Compound & Space group & Case & Theory & Remark & Result \\
\hline
amorphous SiO$_{2}$ surface bearing 4.1 OH groups per nm² & - & reaction O-H* + MoCl5 → O-MoCl4* + HCl at a full inhibitor layer of CF3COOH (bound by CF3COOH + OH* → C2O2F3* + H2O; 3.4 per nm²), slab cell with a surface area of 1.45 nm² & rev-vdW-DF2//r2SCAN+rVV10 & not checked against measurements; one patch of a glass that a learned potential made; the slab has a lower form & E(separated products) − E(separated reactants) 0.86 eV \\
CFBrI⁻ formation by electron attachment to gas-phase CFClBrI with loss of a neutral chlorine atom & - & - & ωB97M-V//ωB97X-D3(BJ) & not checked against measurements & thermochemical onset at 0 K 0.79 eV \\
uncovered (111) face of aluminum & - & Al atom (bonded to 2 C and Cl) of intact adsorbed AlMe2Cl, at a coverage of 0.91/nm² & PBEsol ΔSCF on r2SCAN+rVV10 geometries & its lab check passed, but had no case like this & Al 2p3/2 core-electron binding energy (CEBE) from E$_{F}$ on a scale anchored to one measured line 72.92 eV; Al 2p3/2 binding energy shift relative to the substrate peak 0.27 eV \\
bare W(110) & - & reaction Hf(OtBu)4 → Hf(OtBu)3* + OtBu* (Hf(OtBu)4 = tetrakis(tert-butoxo)hafnium) at a full inhibitor layer of butanal (bound by butanal → C4H7O* + ½ H2; 4.0 per nm²), less one molecule per cell,, 1.48 nm² cell & rev-vdW-DF2//r2SCAN+rVV10 & not checked against measurements; from a constrained structure, not a true saddle & transition-state energy relative to the separated reactants 2.30 eV; reaction barrier from the adsorbed state 3.25 eV; increase in TS energy caused by the inhibitor, relative to the uninhibited surface, each at its best site 4.53 eV \\
free-standing Hf$_{0.5}$Zr$_{0.5}$O$_{2}$ slab (parent phase: polar orthorhombic Pca21, orientation: (111), cation layers: 2) & - & [001] polar axis, Hf and Zr on alternating atomic planes, adsorption of 4 H$_{2}$O per face plus transfer of 1 H⁺ from the positive to the negative face in each 45 Å² cell & PBEsol on r2SCAN+rVV10 geometries & not checked against measurements & specific surface energy (mean of both faces, relative to the crystal and free H2O at 0 K) -0.38 J m⁻²; energy above the monoclinic bulk (space group P21/c), with H$_{2}$O referenced to the free molecule at 0 K -215.5 meV per cation; E(parent bulk) − E(monoclinic P21/c bulk) 55.2 meV per cation; ΔE per cell for H$_{2}$O uptake by the bare film (ΔE < 0 is favorable) -9.172 eV \\
threefold-coordinated Si atom with one dangling bond and three N neighbours, near the interface between Si$_{3}$N$_{4}$ and the polar faces of GaN & - & 1.0 Å into the amorphous Si3N4 from interface 2, the N face, (000-1), of GaN against Si3N4, total charge 0, reaction: Si-H + HF → Si-F + H2 & HSE06 + transition-state theory with a kT/h prefactor & one path at one site in one model; not checked against measurements & log₁₀ of the forward reaction rate (s⁻¹) including zero-point energy at 125 °C -11.8; log₁₀ of the forward reaction rate (s⁻¹) including zero-point energy at 400 °C -1.5; common logarithm of the zero-point-corrected back-reaction rate in s⁻¹ at 125 °C -9.4; common logarithm of the zero-point-corrected back-reaction rate in s⁻¹ at 400 °C -0.1 \\
LuNiC$_{2}$ & #38 & relaxed using the r2SCAN functional, a the shortest axis and c the longest & r2SCAN+SOC + Boltzmann transport with a constant mean free path & the same calculation in r2SCAN missed its lab check; the lattice has imaginary phonons at 295 K in one or more functionals; so anisotropic that a polycrystal's value can lie far from the mean & apparent charge-carrier density from the modulus of the mean Hall constant at 295 K 0.805 ×10²² cm⁻³; μ$_{Hall}$/ℓ (T = 295 K, MFP ℓ in nm) 3.69 cm2/V·s \\
aniline adsorbed on a free sheet of graphene & - & coverage 0.77 per nm², intact & r2SCAN+rVV10 & - & deformation energy of the surface 0.00 eV; E$_{def}$(adsorbate) 0.00 eV; E$_{int}$ between the deformed adsorbate and surface -0.55 eV; nonlocal dispersion contribution to the adsorption energy -0.35 eV \\